DFT results

Al2Ga2InAs5 in Cm, (001) plane strained biaxially by -1% by HSE06@PBE -> calculated energy band gap 1.55 eV
AlInYSb3 in I4mm by GGA-PBEsol -> calculated energy band gap 0.00 eV
Cu3NaO2 in R-3m, fixed InCu3O2 cell by GGA-PBEsol -> calculated energy band gap 1.45 eV
BiSc3O6 in R3, +1.5% [0001] uniaxial strain, lateral dimensions fixed by GGA-PBE -> calculated energy band gap 3.17 eV